First-principles data

When zinc-blende RuC is calculated with G0W0 with the Wannier-Mott model (from r2SCAN) (remark: with the binding by the Wannier-Mott model), the lowest direct exciton energy (G0W0+BSE) is 1.13 eV.
When NaLiMo2O2Br2F8 [P-1] is calculated with G0W0 with the Bethe-Salpeter equation (from r2SCAN), the lowest direct exciton energy (G0W0+BSE) is 1.37 eV and the Eb (lowest singlet exciton, G0W0 QP levels) is 2.17 eV.
We ran G0W0 with the Bethe-Salpeter equation (from r2SCAN) on CsRbMgGeTe4 [#5] and found that its lowest direct exciton energy (G0W0+BSE) is 2.15 eV and its calculated Eb of the optical-gap exciton is 0.62 eV.